We ran r2SCAN+rVV10//rev-vdW-DF2 on the reaction BH2* → BH* + H* on Ru(0001) (remark: not checked against measurements) and found that its energy of reaction with all species adsorbed separately is -0.01 eV.